{"compound": "C", "space_group": "Fd-3m", "system": "Be on C's site next to N on C's site, charge -1", "method": "r2SCAN meta-GGA", "remark": "such values missed their lab check; one k-point can split like atoms by about 0.3 eV", "initial-state C 1s binding-energy shift from the perfect crystal (mean over 3 atoms 1.9 Å from the defect's centre) [eV]": 0.41, "initial-state C 1s binding-energy shift from the perfect crystal (mean over 3 atoms 2.1 Å from the defect's centre) [eV]": -3.48, "initial-state C 1s binding-energy shift from the perfect crystal (mean over 5 atoms 2.6 Å from the defect's centre) [eV]": -0.54, "initial-state C 1s binding-energy shift from the perfect crystal (mean over 2 atoms 2.7 Å from the defect's centre) [eV]": -1.10, "initial-state C 1s binding-energy shift from the perfect crystal (mean over 3 atoms 3.1 Å from the defect's centre) [eV]": -0.41, "initial-state C 1s binding-energy shift from the perfect crystal (mean over 3 atoms 3.2 Å from the defect's centre) [eV]": -1.18}
{"compound": "4H-SiC", "system": "complex formed by a chlorine-on-carbon substitution and a boron-on-carbon substitution (ClC–BC), 4H polytype, charge -2, on the C site with 4 Si at 1.88 to 1.90 Å and the C site with 4 Si at 1.89 Å", "method": "r2SCAN meta-GGA", "remark": "such values missed their lab check", "initial-state C 1s binding-energy shift from the perfect crystal (one atom 4.7 Å from the defect's centre) [eV]": -0.60, "initial-state C 1s binding-energy shift from the perfect crystal (one atom 5.6 Å from the defect's centre) [eV]": -0.71}